Computed values

formula	symmetry	system	theory	result
SO3	P21/c	-	r2SCAN+rVV10 and r2SCAN	position of the strongest Raman peak 643 1/cm; area % of the strongest Raman peak 24; Raman scattering efficiency S of the strongest mode 85 ×10⁻⁹ per cm per sr; sum of the scattering efficiencies of all Raman lines 360 ×10⁻⁹ per cm per sr; ⟨ε∞⟩ 2.47
AgMgGaTe3	Cm	-	r2SCAN+rVV10	formation energy from the elements -0.51 eV/atom
RbLi2(NH2)3	Cmcm	free holes	r2SCAN + SOC	thermoelectric power at 600 K and a carrier density of 1e+18 cm⁻³ 723 uV/K; thermoelectric power at 600 K and a carrier density of 1e+19 cm⁻³ 524 uV/K; thermoelectric power at 600 K and a carrier density of 1e+20 cm⁻³ 327 uV/K; thermoelectric power at 600 K and a carrier density of 1e+21 cm⁻³ 133 uV/K
Sr14Sn3As12	R3	-	r2SCAN and r2SCAN+rVV10	ordinary refractive index 3.088; refractive index for light polarized along the c axis 3.050